Computed values

LaCu2BiO2S2 [P4mm] by LC-ωPBE => cell volume per atom 16.2 Å3/atom